Calculated properties

r²SCAN with semicore states run on a-Ga2O3, O atom (bonded to 3 Ga at 1.83 to 1.91 Å) (the 5th highest in coupling of 5 such), quenched structure 5, no defects (remark: such values missed their lab check; a learned potential made the glass) finished: ¹⁷O quadrupole coupling constant (C_Q) = 5.65 MHz
ωB97M-V/SMD//B3LYP-D4 run on the aqueous cleavage of the Si-N bond of Si(OH)3-NHSi(OH)3 (a cluster model of silicon nitride) by H2PO4⁻, 3 further explicit waters, etchant at 1 mol/L, associative path (remark: this method missed its lab check; ωB97M-V's Si-N barriers are far below those from measured etch rates) finished: overall free-energy barrier ΔG‡ (25 °C, largest climb from the reactants or any earlier minimum) = 59.5 kJ mol⁻¹, log10 of the Eyring rate constant per bond (s⁻¹) at 25 °C and 1 M etchant = 2.4, dilute-limit log k at 25 °C (k = second-order Eyring rate constant per bond in M⁻¹ s⁻¹) = 4.4
r²SCAN ΔSCF on r²SCAN+rVV10 geometries run on HfO2(001) (monoclinic, fluorinated, bridging F: 7.6 nm⁻²), C atom (in C6H15O3Si; bonded to 3 H and C; one of 3 alike) of reacted Si(OEt)4 (split into C6H15O3Si (on Hf and O) and C2H5O (on Hf)), adsorption density 0.95 nm⁻² (remark: its lab check passed, but had no case like this; one of several forms of this termination; the surface is metastable, as it has a lower form; other products may be lower) finished: binding energy E_b of the carbon 1s level with respect to the vacuum level of the surface without adsorbates (calibrated to one measured line) = 290.79 eV
G0W0@ωB97X-D3(BJ)//ωB97X-D3(BJ) run on gaseous GaMe2Br, name: bromodimethylgallium finished: electron binding energy of occupied level 1, numbered downward from the highest with degenerate levels taken together = 9.9 eV
r²SCAN+rVV10//rev-vdW-DF2 run on CH3CH2CHC* → CH3CHCHC* + H* on the Al-terminated Ni2Al3(10-11) surface (remark: not checked against measurements) finished: reaction energy E_rxn, non-interacting separate adsorbates = 0.06 eV
r2SCAN run on aluminum antimonide (AlSb) (F-43m), substitutional Mg on the Al site at the Al-core 30° Shockley partial, Burgers vector 1/6⟨112⟩, line along ⟨110⟩, glide plane (111), core structure: glide set, with its core atoms paired along the line, one defect per 17.5 Å of line (remark: this method missed its lab check in Si; includes the potential of a charged line, which depends on the cell) finished: dislocation binding energy for a Fermi level 0.14 eV above the valence band maximum, positive if attractive = 0.81 eV, dislocation binding energy for a Fermi level 1 eV above the valence band maximum, positive if attractive = 0.14 eV
PBEsol run on SiO2(101) (α-cristobalite, 4.9 single silanols/nm²), band of the C-C stretch of CH bonded to two C and Ru (mixed with the bend of CH bonded to two C and Ru; the higher in wavenumber of 2 such; 2 modes per cell) at the reacting site before the step O-Ru(C5H5)* + H2O + H2O → O-Ru(OH)* + CpH + H2O (earlier: RuCp2 binds at O-H and loses Cp as CpH), cell covering 1.6 square nanometres (remark: such values missed their lab check in r2SCAN+rVV10) finished: intensity-weighted centroid of the harmonic frequencies = 1352 cm⁻¹
r²SCAN on HSE06 geometries run on 4H-silicon carbide, carbon-on-silicon antisite defect adjacent to a substitutional vanadium impurity at the silicon site, 4H polytype, charge 0, spin 1/2, on the quasi-cubic site of Si and the quasi-cubic site of Si, about C1 symmetry, nucleus: V with 4 C at 1.96 to 1.99 Å, part of the defect and with the most spin (remark: transition-metal guests' couplings missed their lab check; the orbital term is left out, and may be large) finished: A_iso(⁵¹V) = -3.00 MHz, b(⁵¹V) (A_∥ = a + 2b) = 74.6 MHz
TASK on r²SCAN+rVV10 geometries run on S-site-doped 2H-WS2 (P63/mmc) with an atomic ratio I/(S + I) of 1% (3.7×10²⁰ cm⁻³), layered bulk crystal, periodic neutral dopants, pristine r2SCAN+rVV10 cell, no SOC (remark: not checked against measurements; its carriers are neither clearly free nor bound) finished: VBM energy of the doped crystal relative to the pristine VBM, after alignment at the host cores = -0.011 eV, VBM spectral weight = 99 %, I-projected weight of the valence-band edge = 0.1 %, exchange splitting of the valence band maximum (minority minus majority spin) = 0.013 eV
r2SCAN run on wurtzite AlN with Mg on 12.5% of the cation sites and Zr on 12.5% of the cation sites, with the dopants filling whole columns along c, stress-free, Al36Mg6Zr6N48 cell, lowest unconstrained path found for polarization reversal in 48 formula units (remark: not checked against measurements) finished: polarization reversal barrier = 70.1 meV per formula unit
r2SCAN run on non-crystalline In-Zn oxide of metal composition In:Zn = 1:2, O atom (bonded to 1 In and 3 Zn; 2.67 Å from the defect) at an O vacancy holding two H (charge +2; as one H on metal and a hydroxyl; the missing O was bonded to 1 In and 3 Zn; nearest metals Zn at 1.9 Å, Zn at 2.0 Å, In at 2.2 Å, Zn at 2.2 Å and Zn at 2.8 Å) (remark: not checked against measurements; a learned potential made the glass; without the cell's charged background, about 0.2 eV higher per unit of positive charge; with the core hole its sign may differ) finished: initial-state O 1s binding energy relative to the average for oxygen in the defect-free film = 0.41 eV, O 1s binding energy shift without final-state effects, relative to the same atom in the absence of the defect = 0.33 eV
r²SCAN on r²SCAN+rVV10 geometries run on hydroxylated m-ZrO2(-111) at a bridging OH coverage of 4.5 nm⁻², Si atom (bonded to 3 H and Si) of intact adsorbed Si2H6, adsorption density 0.75 nm⁻² (remark: a bond of the surface opens) finished: Bader charge on Si in the ground state = 1.48 e, final-state Bader charge of Si, including the core-hole charge = 0.86 e, ΔN_Bader of the adsorbate (core-hole state minus ground state, overestimates charge transfer) = 0.22
ωB97M-V/SMD//B3LYP-D4 run on H3PO4-mediated hydrolytic rupture of the Si-H bond in Si(OSiH3)2(SiH3)-H (aq), a cluster model of the native oxide on Si, 3 extra explicit H2O, [etchant] = 1 M, associative pathway (remark: this method missed its lab check; the change with temperature is unreliable) finished: overall free-energy barrier ΔG‡ (80 °C, largest climb from the reactants or any earlier minimum) = 116.0 kJ mol⁻¹, log10 of the Eyring rate constant per bond (s⁻¹) at 80 °C and 1 M etchant = -4.3, overall free-energy barrier ΔG‡ (160 °C, largest climb from the reactants or any earlier minimum) = 134.7 kJ mol⁻¹, log10 of the Eyring rate constant per bond (s⁻¹) at 160 °C and 1 M etchant = -3.3
r2SCAN run on corundum (alumina), calcium–fluorine defect pair (Ca_Al–F_O), most stable configuration of each charge state (remark: the supercell may bias an open shell's anisotropy; not checked against measurements) finished: lowest eigenvalue of the elastic dipole tensor in charge state +1, with the Fermi level at the VBM (positive for lattice expansion) = 16.1 eV, elastic dipole tensor, middle principal component, q = +1, E_F at VBM, positive if the defect expands the lattice = 20.3 eV, largest principal value of the elastic dipole tensor in charge state +1 with the Fermi level at the VBM (positive for lattice expansion) = 26.1 eV
r2SCAN run on AlIr (Pm-3m), bromine interstitial (Br_i), another low-energy site, Br with 2 Al and 4 Ir neighbors, 1.57 Å from the nearest ideal Al lattice position (remark: the real crystal is probably full of vacancies, unlike this ideal one) finished: net Bader charge of bromine = -0.72 e, Br Bader volume = 15.5 Å³
rev-vdW-DF2//r²SCAN+rVV10 run on otherwise clean GaAs(001) c(4x4)α, reaction C2H5* + H* → C2H6(g) (recombinative desorption) at the two atoms of one dimer (Ga-C2H5 and As-H), middle dimer in its block, cell area 1.28 nm² (remark: r2SCAN+rVV10 missed its lab check on barriers; the surface rearranged as it relaxed) finished: E_a = 1.33 eV, E_b,rev referenced to the adsorbed products = 1.89 eV
PBEsol run on wz-AlN:Ga,Lu with 8.33% Ga and 8.33% Lu as percentages of all cation sites, zero external stress, single Al40Ga4Lu4N48 SQS cell, concerted ferroelectric switching via layered hexagonal geometry (remark: not checked against measurements) finished: polarization reversal barrier = 200.4 meV per formula unit, end-point energy difference of the switching path (final minus initial) at fixed dopant arrangement = 2.0 meV per formula unit, spontaneous polarization P_s (half the switched charge along c) = 128.3 μC cm⁻²
HSE06 on r²SCAN geometries run on amorphous In-Zn oxide (In:Zn = 1:1), In atom (neighbours O at 2.10, 2.11, 2.12, 2.15 and 2.17 Å; nearest metal Zn at 3.09 Å; 2.48 Å from the defect) at an O vacancy (charge +2; the missing O was bonded to 3 In and 1 Zn; nearest metals In at 2.0 Å, Zn at 2.2 Å, In at 2.4 Å, In at 2.5 Å and In at 3.5 Å) (remark: such values missed their lab check, which had only other elements; a learned potential made the glass) finished: ¹¹⁵In quadrupolar coupling constant C_Q = 183 MHz, electric field gradient asymmetry parameter = 0.66
harmonic transition-state theory on RPBE//rev-vdW-DF2 run on SiH2Cl2* → SiHCl2* + H* on TaSi2(10-12), Si-terminated, 3.9 N(CH3)2 nm⁻² precoverage, 1.53 nm² of surface per periodic cell (remark: the layer rearranges into a higher form than its reference, and a lower one may exist; the surface itself rearranges; getting through the layer probably has a higher barrier) finished: log10 of the reverse rate constant in s⁻¹ at 300 °C, per site at unit coverages = 12.8
r²SCAN+rVV10//rev-vdW-DF2 run on Al(CH3CH(CH2)CH3)Cl2 adsorbed on Al-terminated NiAl(100) (remark: the same calculation in rev-vdW-DF2 missed its lab check on binding energies) finished: G_ads (harmonic), 10 Pa, 200 °C = -1.47 eV, G_ads (harmonic), 10 Pa, 300 °C = -1.19 eV, G_ads (harmonic), 10 Pa, 400 °C = -0.91 eV
HSE06 (relaxed in HSE06) run on interstitial oxygen in amorphous indium gallium zinc oxide (In:Ga:Zn = 2:3:1), site stable as a peroxide at charge 0, O coordinated by Ga (1.90 Å) and In (2.16 Å), its partner O by Ga (1.94 Å) and Zn (2.18 Å) (remark: a learned potential made the glass; not checked against measurements, and a related check on crystals missed; the RPA puts such levels lower in energy; one site in one model; includes a lasting rearrangement of the glass) finished: (0/-2) level's depth below the conduction band minimum = 1.40 eV
DD-PBE0 run on interstitial H in amorphous Al-Sn-Zn oxide (Al:Sn:Zn = 1:2:4) (remark: a learned potential made the glass; leaves out levels buried in the valence band) finished: inter-site standard deviation of the occupied Kohn-Sham eigenvalue of H, charge -1 = 0.32 eV
LAK on r²SCAN geometries run on non-crystalline Ga-Zn oxide of metal composition Ga:Zn = 1:2, O atom (bonded to 2 Ga and 1 Zn; 2.95 Å from the defect) at an O vacancy with one H 4.0 Å away (charge -1; as H on metal; the missing O was bonded to 1 Ga and 2 Zn; the metals nearest to the vacant site are Zn at 1.4 Å, Zn at 1.7 Å, Ga at 2.1 Å, Ga at 3.1 Å and Zn at 3.2 Å) (remark: such values missed their lab check; a learned potential made the glass; metals trap two of the electrons, and in HSE06 such forms are almost never as stable as charge +1; the sign means little, as η is near 1) finished: ¹⁷O quadrupole coupling constant (C_Q) = -4.08 MHz
HSE06 ΔSCF on r²SCAN+rVV10 geometries run on clean β-Si3N4(0001) slab, C atom (in C3H7O; bonded to H, O and 2 C) of reacted AlMe2(OiPr) (split into Al (on N), 2 × CH3 (on Si) and C3H7O (on Si)), adsorption density 0.67 nm⁻² (remark: not checked against measurements; the surface is metastable, as it has a lower form; other products may be lower) finished: C 1s binding energy shift relative to C bonded to H, O and 2 C in gas-phase AlMe2(OiPr) = 0.32 eV